Simulation summary

crystal  space group  case  functional  remark  formation energy [eV]
HfTiO4  C2/m  neutral Hf vacancy, 36-atom cell, from the pure elements  GGA-PBE  doubtful  13.75
NbRu2Al  Fm-3m  neutral Nb vacancy, 32-atom cell, from the pure elements  PET-OMAD-S (machine-learned potential)  -  3.93